First-principles data

Calculations on C$_{24}$H$_{32}$CuN$_8$O$_4$S$_2$ in P$\bar{1}$ with r2SCAN+rVV10 yield a convex hull distance ΔE$_{hull}$ of 180 meV atom⁻¹, an atomization energy per atom of 4.69 eV per atom and a density ρ of 1.57 g/cm³.
Calculations on Rb$_2$Pt$_2$Cd in R$\bar{3}$m with r2SCAN+rVV10 yield a density of states at the Fermi level with spin-orbit coupling of 0.56 per eV per atom.
With r2SCAN+rVV10 shifted to the HSE06 gap, we obtain for C$_6$H$_{22}$Cl$_4$N$_2$Sn in P$\bar{1}$ a long-wavelength refractive index of 1.66, an ε$_{inf}$ of 2.77, an index of refraction at 589 nm of 1.69, a long-wavelength Δn of 0.022, a birefringence value (Δn) at λ = 589 nm of 0.023 and an Abbe coefficient of 43.
With r2SCAN, we obtain for La$_2$Au$_3$Zn$_4$Ge in P$\bar{4}$m2 an interband imaginary permittivity ε″ at 3 eV of 8.8 and an interband imaginary permittivity ε″ at 5 eV of 7.4.
When YbNi3 (R-3m) is measured, the saturation moment per atom is 0.5 μB (probably not fully saturated). Calculations on YbNi$_3$ in R$\bar{3}$m with r2SCAN yield a total magnetic moment per atom of 0.34 μ_B/atom.
With r2SCAN, we obtain for Na$_4$Cr$_3$NpS$_8$ in R$\bar{3}$m a DOS-weighted average of E − E$_{VBM}$ over occupied S 3p states of -3.63 eV.
With r2SCAN, we obtain for Fe$_3$Ir$_3$Si$_2$ in R3m an average Fe Bader charge of 0.57 e, an average Ir Bader charge of -1.10 e and an average Si Bader charge of 0.80 e.
With r2SCAN, we obtain for YCuGa$_3$ in I4mm a ⟨ε$_2$^inter⟩ (800–2500 nm) of 37.
With r2SCAN+rVV10, we obtain for NbTe2 in Fmm2 an unscreened intraband plasma energy of 1.56 eV, a minimum Drude plasma frequency over polarization directions of 0.95 eV, a first (lowest) plasmon energy of 6.86 eV, an interband absorption onset energy of 0.56 eV, a solar absorptance of an opaque sample of 63 % and a VLT (10 nm film) of 37 %.
Calculations on CaCu$_3$Mn$_3$RuO$_{12}$ in R$\bar{3}$ with r2SCAN+U yield a density of states at the Fermi energy of 0.20 per eV per atom.
Calculations on Nb$_2$Fe$_3$Al in P6$_3$/mmc with r2SCAN yield a density of states at the Fermi energy of 0.86 per eV per atom.
With r2SCAN, we obtain for W$_2$Fe$_3$Co in P6$_3$/mmc an intensity reflection coefficient at 450 nm of 57 %, an intensity reflection coefficient at 550 nm of 59 %, an intensity reflection coefficient at 633 nm of 60 % and an intensity reflection coefficient at 650 nm of 59 %.
With r2SCAN + spin-orbit coupling, we obtain for K2Au2ThTe4 in C2/m a valence-band spin-splitting energy of 0.00 meV, a VB spin-splitting coefficient α of 0.00 eV Å, a conduction band spin-splitting energy of 0.00 meV and a spin-splitting coefficient α for conduction electrons of 0.00 eV Å.
Calculations on full-Heusler Fe$_2$TaGa with r2SCAN yield an optical absorption per unit volume of a small spherical particle in water between 400 and 700 nm of 10 μm²/μm³ and an optical absorption per unit volume of a small spherical particle in water between 700 and 1350 nm of 4.9 μm²/μm³.
Calculations on Mg4NbPt5 in P4/mmm with r2SCAN yield an average Mg Bader charge of 1.62 e, an average Nb Bader charge of 1.26 e and an average Pt Bader charge of -1.55 e.
With r2SCAN, we obtain for Cs3NbF8 in P63mc an energy separation between the two highest valence bands of 0.06 eV.
Calculations on L10 PdCd with r2SCAN yield an intensity reflection coefficient at 450 nm of 51 %, an intensity reflection coefficient at 550 nm of 55 %, an intensity reflection coefficient at 633 nm of 61 % and an intensity reflection coefficient at 650 nm of 63 %.
Calculations on Ta$_2$MnRu in Fm$\bar{3}$m with r2SCAN yield an interband imaginary permittivity ε″ at 3 eV of 32 and an interband imaginary permittivity ε″ at 5 eV of 16.
Calculations on Np$_2$BrCl$_8$ in C2/m with r2SCAN+rVV10 yield a theoretical full band gap of the gapped spin channel of 2.30 eV.
Calculations on NaH$_3$Se$_2$O$_6$ in P2$_1$/c with r2SCAN + spin-orbit coupling yield a valence-band spin-splitting energy of 0.00 meV, a VB spin-splitting coefficient α of 0.00 eV Å, a conduction band spin-splitting energy of 0.00 meV and a spin-splitting coefficient α for conduction electrons of 0.00 eV Å.
With r2SCAN, we obtain for Er4Ni2InGe4 in C2/m an elastic stiffness constant C$_{44}$ of 75.3 GPa, an elastic stiffness constant C$_{55}$ of 53.4 GPa, an elastic stiffness constant C$_{66}$ of 71.7 GPa, an elastic stiffness constant C$_{15}$ of -12.5 GPa, an elastic stiffness constant C$_{25}$ of 8.3 GPa and an elastic stiffness constant C$_{35}$ of 2.6 GPa.
Calculations on SrCa2PbCl8 in P2/m with r2SCAN+rVV10 yield an energy separation between the two highest valence bands of 0.72 eV.
With r2SCAN, we obtain for Ce$_3$Zn$_{11}$ in Immm a volume of 18.5 Å3/atom.
With HSE06, we obtain for FrPb$_2$F$_5$ in I4/mmm a theoretical E$_g$^dir of 4.73 eV, a theoretical E$_g$^SOC of 4.19 eV and a theoretical minimum direct band gap with spin-orbit coupling of 4.19 eV.
With r2SCAN+rVV10, we obtain for C12H21CuN2Si in P-1 a per-atom electron population of the occupied Si(3p) states of 1.3, a DOS-weighted average of E − E$_{VBM}$ over occupied Si 3p states of -4.68 eV, a per-atom electron population of the occupied C(2p) states of 3.0 and a DOS-weighted average of E − E$_{VBM}$ over occupied C 2p states of -5.42 eV.
Calculations on PdAl$_2$ in Pnma with r2SCAN (remark: metallic, and in good metals electrons carry most of the heat) yield a B/G ratio of 2.39, a longitudinal sound velocity of 5.75 km/s, a v$_t$ of 2.98 km/s, a mean sound speed of 3.33 km/s, a Debye temperature of 403 K and a lower limit of lattice thermal conductivity of 1.1 W m⁻¹ K⁻¹.
Calculations on La$_2$CuInSe$_5$ in Pnma with r2SCAN yield a per-atom electron population of the occupied La(5d) states of 1.8, a per-atom electron population of the occupied La(4f) states of 0.2, a DOS-weighted average of E − E$_{VBM}$ over occupied La 4f states of -1.80 eV, a per-atom electron population of the occupied Cu(3d) states of 9.7, a DOS-weighted average of E − E$_{VBM}$ over occupied Cu 3d states of -1.99 eV and a per-atom electron population of the occupied In(5s) states of 1.0.
Calculations on LaMg$_{11}$Ag in C2/m with r2SCAN (remark: metallic, and in good metals electrons carry most of the heat) yield a B/G ratio of 1.39, a longitudinal sound velocity of 5.49 km/s, a v$_t$ of 3.33 km/s, a mean sound speed of 3.68 km/s, a Debye temperature of 383 K and a lower limit of lattice thermal conductivity of 0.83 W m⁻¹ K⁻¹.
Calculations on SrRu$_4$Ge$_6$ in I$\bar{4}$2m with r2SCAN yield a λ$_{dip}$ (reflectance) of 650 nm and a reflectivity at the bottom of the spectral dip of 41 %.
Calculations on C12H36GaI3O6S6 in R-3 with r2SCAN+rVV10 yield a per-atom electron population of the occupied C(2p) states of 3.4, a DOS-weighted average of E − E$_{VBM}$ over occupied C 2p states of -5.73 eV, a per-atom electron population of the occupied O(2p) states of 4.8, a DOS-weighted average of E − E$_{VBM}$ over occupied O 2p states of -4.34 eV, a per-atom electron population of the occupied S(3p) states of 2.7 and a DOS-weighted average of E − E$_{VBM}$ over occupied S 3p states of -5.25 eV.
Calculations on Li$_4$MnFeO$_6$ in C2 with r2SCAN+U shifted to the HSE06 gap yield a refractive index at 589 nm at 36° to the c axis of 1.60, a n (E ∥ b, λ = 589 nm) of 2.08 and a RI at 589 nm (vibration direction 18° from a) of 2.53.
Calculations on Cs$_4$Na$_2$BiP in P$\bar{6}$m2 with r2SCAN+rVV10 yield a m$_e$* in the ab plane of 0.16 mₑ and an effective mass of electrons along the crystallographic c axis of 0.24 mₑ.